Calculated properties

- IrRhPd (space group P-3m1), (10-10) surface, 9.4 Å film: DFT-PBEsol electronic DOS in a window of about ±0.2 eV centered on the Fermi energy 1.457 states/eV per atom
- Ag2HgGeSeTe3 (space group Cm), (010) face, 4.4-Å-thick slab: DFT-PBEsol γ_surf 0.38 J m⁻²
- ZrSnS2Te2 (space group Pm), sheet, 1 layer: DFT-r2SCAN (remark: doubtful: it includes the strain energy of another functional's geometry) formation energy from the elements -0.81 eV per atom
- MgLa3Bi5 (space group P63/mcm), Ge substituting for Bi (8-fold site), 1 in 20: vdW-DF2 (remark: doubtful: it includes the strain energy of another functional's geometry) substitution energy 0.58 eV